DFT results

compound & symmetry & system & theory & remark & conduction band minimum below the vacuum level [eV] & measured \\
\hline
chalcostibite copper antimony disulphide (0 1 0) & - & 9.6 Å thick & DFT-PBE & - & 4.31 & CuSbS2 (Pnma): electron affinity 3.43 eV (XPS) \\
Mo$_3$Se$_2$S$_4$ & - & two-dimensional (2D) nanosheet & HSE03 & - & 4.11 & - \\
Li3PS2Se2 & P-421m & (100) surface, 12.3 Å film & DFT (LDA) & - & 3.93 & - \\
Hf2ZrS6 & C2/m & sheet, 1 layer & HSE06@PBE & - & 4.80 & - \\
MgCdTe$_2$ (11$\bar{2}$0) & R3m & 9.2 Å thick & DFT-PBEsol & - & 3.69 & - \\
SnSSe & P$\bar{3}$m1 & two-dimensional (2D) nanosheet, 2-layer stack & PBE+D3(BJ)+SOC & - & 5.12 & - \\
CaPbTe$_2$ & - & (11$\bar{2}$0)-oriented film, ~9 Å thick ({110} of the parent cubic lattice), outermost Te replaced by Se & DFT (LDA) & - & 3.23 & - \\
NbOBrI & C2 & two-dimensional (2D) nanosheet, 2-layer stack & DFT-PBE & - & 4.80 & - \\
Sn$_3$S$_2$Se$_4$ & Cm & two-dimensional (2D) nanosheet, 1L nanosheet & DFT (LDA) & doubtful & 5.30 & - \\
α-quartz GeO2 & P3221 & (10-11) surface, 10.5 Å film & DFT-r2SCAN & - & 6.55 & - \\
HfZrS$_4$ (0 1 0) & P2$_1$/c & 12.5 Å thick & HSE06@PBE & - & 5.01 & - \\
wurtzite gallium monoarsenide (10$\bar{1}$0) & P6$_3$mc & 3.4 Å thick & DFT (LDA) & - & 3.75 & GaAs (F-43m): electron affinity 4.07 eV (300 K) \\
NaAuSe (11$\bar{2}$0) & P6$_3$/mmc & 8.8 Å thick & r2SCAN+D3(BJ) & - & 3.10 & - \\
chalcopyrite AgGaS2 & I-42d & (110) surface, 4.0 Å film & HSE06@PBE & - & 3.43 & - \\
rutile-type silicon(IV) oxide (1 0 0) & - & 8.4 Å thick & DFT-PBE & - & 4.31 & SiO2 (amorphous): electron affinity 0.9 eV (300 K, approximate) \\
HfTiS4 & Pc & (010) surface, 12.4 Å film & DFT-PBE & - & 5.19 & - \\